Relaxed structures from a DFT study of these cases:
- cleavage on the (100) plane of CaF2 (Fm-3m); fluorite-type structure
- the (100) surface of CaF2 (Fm-3m); fluorite-type structure

They can include metastable forms, forms that only their symmetry keeps from distorting, and reference structures, such as a clean host or a free molecule. Many lattices were held, and may come from another functional. Learned potentials proposed many of the starting structures, and made any amorphous part.

A slab (6 Ca and 12 F atoms), relaxed in r2SCAN with the first 4 atoms held:
18
Lattice="3.8431 0 0 0 3.8431 0 0 0 28.8" pbc="T T F"
Ca 1.922 1.922 13.043
F 1.922 0 14.402
F 0 1.922 14.402
Ca 0 0 15.761
F 1.972 0 6.505
Ca 1.929 1.922 7.576
F 0.005 1.922 8.753
F 1.923 0 9.113
Ca 0.001 0 10.317
F 0 1.922 11.611
F 1.922 0 11.744
F 0 1.922 17.06
F 1.922 0 17.193
Ca 1.923 1.922 18.488
F 0.001 1.922 19.691
F 1.927 0 20.051
Ca 0.007 0 21.228
F 0.051 1.922 22.3

A slab (24 Ca and 48 F atoms), relaxed in r2SCAN with the first 16 atoms held:
72
Lattice="7.6862 0 0 0 7.6862 0 0 0 28.8" pbc="T T F"
Ca 1.922 1.922 13.044
Ca 5.765 1.922 13.044
Ca 1.922 5.765 13.044
Ca 5.765 5.765 13.044
F 1.922 0 14.402
F 5.765 0 14.402
F 0 1.922 14.402
F 3.843 1.922 14.402
F 1.922 3.843 14.402
F 5.765 3.843 14.402
F 0 5.765 14.402
F 3.843 5.765 14.402
Ca 0 0 15.761
Ca 3.843 0 15.761
Ca 0 3.843 15.761
Ca 3.843 3.843 15.761
F 1.922 0 6.514
F 5.765 0 6.514
F 1.922 3.843 6.514
F 5.765 3.843 6.514
Ca 1.922 1.922 7.584
Ca 5.765 1.922 7.584
Ca 1.922 5.765 7.584
Ca 5.765 5.765 7.584
F 0 1.922 8.761
F 3.843 1.922 8.761
F 0 5.765 8.761
F 3.843 5.765 8.761
F 1.922 0 9.121
F 5.765 0 9.121
F 1.922 3.843 9.121
F 5.765 3.843 9.121
Ca 0 0 10.322
Ca 3.843 0 10.322
Ca 0 3.843 10.322
Ca 3.843 3.843 10.322
F 0 1.922 11.614
F 3.843 1.922 11.614
F 0 5.765 11.614
F 3.843 5.765 11.614
F 1.922 0 11.748
F 5.765 0 11.748
F 1.922 3.843 11.748
F 5.765 3.843 11.748
F 0 1.922 17.057
F 3.843 1.922 17.057
F 0 5.765 17.057
F 3.843 5.765 17.057
F 1.922 0 17.191
F 5.765 0 17.191
F 1.922 3.843 17.191
F 5.765 3.843 17.191
Ca 1.922 1.922 18.483
Ca 5.765 1.922 18.483
Ca 1.922 5.765 18.483
Ca 5.765 5.765 18.483
F 0 1.922 19.684
F 3.843 1.922 19.684
F 0 5.765 19.684
F 3.843 5.765 19.684
F 1.922 0 20.044
F 5.765 0 20.044
F 1.922 3.843 20.044
F 5.765 3.843 20.044
Ca 0 0 21.221
Ca 3.843 0 21.221
Ca 0 3.843 21.221
Ca 3.843 3.843 21.221
F 0 1.922 22.291
F 3.843 1.922 22.291
F 0 5.765 22.291
F 3.843 5.765 22.291

A slab (12 Ca and 24 F atoms), relaxed in r2SCAN with the first 8 atoms held:
36
Lattice="0 3.8431 0 -7.6862 0 0 0 0 28.8" pbc="T T F"
Ca -5.765 1.922 13.044
Ca -1.922 1.922 13.044
F -5.765 0 14.402
F -1.922 0 14.402
F -3.843 1.922 14.402
F 0 1.922 14.402
Ca -3.843 0 15.761
Ca 0 0 15.761
F -5.765 0 6.502
F -1.922 0 6.502
Ca -5.765 1.922 7.571
Ca -1.922 1.922 7.571
F -3.843 1.922 8.748
F 0 1.922 8.748
F -5.765 0 9.11
F -1.922 0 9.11
Ca -3.843 0 10.313
Ca 0 0 10.313
F -3.843 1.922 11.61
F 0 1.922 11.61
F -5.765 0 11.744
F -1.922 0 11.744
F -3.843 1.922 17.061
F 0 1.922 17.061
F -5.765 0 17.195
F -1.922 0 17.195
Ca -5.765 1.922 18.492
Ca -1.922 1.922 18.492
F -3.843 1.922 19.694
F 0 1.922 19.694
F -5.765 0 20.057
F -1.922 0 20.057
Ca -3.843 0 21.234
Ca 0 0 21.234
F -3.843 1.922 22.303
F 0 1.922 22.303

A slab (24 Ca and 48 F atoms), relaxed in r2SCAN with the first 16 atoms held:
72
Lattice="7.6862 0 0 0 7.6862 0 0 0 28.8" pbc="T T F"
Ca 1.921 1.922 13.044
Ca 5.764 1.922 13.044
Ca 1.921 5.765 13.044
Ca 5.764 5.765 13.044
F 1.921 0 14.403
F 5.764 0 14.403
F -0.001 1.922 14.403
F 3.842 1.922 14.403
F 1.921 3.843 14.403
F 5.764 3.843 14.403
F -0.001 5.765 14.403
F 3.842 5.765 14.403
Ca -0.001 0 15.761
Ca 3.842 0 15.761
Ca -0.001 3.843 15.761
Ca 3.842 3.843 15.761
F 1.935 3.844 6.496
F 5.777 3.839 6.494
F 3.838 1.011 6.71
F 7.681 6.672 6.708
Ca 2.073 2.003 7.637
Ca 5.605 2.002 7.637
Ca 1.761 5.682 7.637
Ca 5.916 5.68 7.635
F 7.682 1.932 8.735
F 3.839 5.752 8.733
F 1.918 7.685 8.878
F 5.761 7.685 8.878
F 3.838 2.006 9.096
F 1.916 3.842 9.121
F 5.759 3.842 9.119
F 7.681 5.679 9.095
Ca 7.683 0.002 10.258
Ca 3.84 7.682 10.258
Ca 7.682 3.81 10.384
Ca 3.839 3.875 10.384
F 1.919 0 11.632
F 5.762 0 11.633
F 7.685 1.891 11.636
F 3.842 5.794 11.633
F 3.841 1.912 11.713
F 7.685 5.774 11.711
F 1.918 3.843 11.754
F 5.761 3.843 11.752
F 1.922 0.009 17.092
F 5.765 3.834 17.094
F 0.002 5.766 17.053
F 3.845 5.765 17.051
F 5.764 0.03 17.17
F 0.001 1.921 17.172
F 3.844 1.922 17.173
F 1.921 3.814 17.172
Ca 1.924 5.732 18.421
Ca 5.768 5.798 18.422
Ca 1.922 1.926 18.548
Ca 5.766 1.919 18.547
F 5.767 3.929 19.711
F 0.005 5.765 19.686
F 3.847 5.765 19.685
F 1.924 7.602 19.709
F 0 1.923 19.927
F 3.844 1.922 19.927
F 1.923 3.855 20.073
F 5.766 7.674 20.07
Ca 3.999 3.925 21.169
Ca 7.531 3.927 21.171
Ca 0.156 7.605 21.168
Ca 3.688 7.603 21.169
F 1.923 0.91 22.096
F 5.766 2.934 22.098
F 3.805 5.76 22.31
F 7.649 5.771 22.311

A slab (12 Ca and 24 F atoms), relaxed in r2SCAN with the first 10 atoms held:
36
Lattice="0 3.8431 0 -7.6862 0 0 0 0 28.8" pbc="T T F"
F -3.844 1.919 13.044
F -0.001 1.919 13.044
F -5.766 3.841 13.044
F -1.923 3.841 13.044
Ca -3.844 3.841 14.403
Ca -0.001 3.841 14.403
F -3.844 1.919 15.762
F -0.001 1.919 15.762
F -5.766 3.841 15.762
F -1.923 3.841 15.762
F -5.748 3.841 5.206
Ca -5.753 1.919 6.304
F -7.683 1.919 7.665
F -3.828 1.919 7.669
F -5.759 3.841 7.757
Ca -7.607 3.841 8.968
Ca -3.914 3.841 8.971
F -1.918 3.841 10.146
F -7.681 1.919 10.371
F -3.845 1.919 10.373
F -5.762 3.841 10.382
Ca -5.765 1.919 11.71
Ca -1.921 1.919 11.657
Ca -5.767 1.919 17.095
Ca -1.925 1.919 17.149
F -3.851 1.919 18.435
F -0.001 1.919 18.433
F -5.77 3.841 18.424
F -1.928 3.841 18.66
Ca -7.618 3.841 19.835
Ca -3.925 3.841 19.838
F -5.773 3.841 21.049
F -3.848 1.919 21.14
F -0.017 1.919 21.136
Ca -5.779 1.919 22.502
F -5.784 3.841 23.6
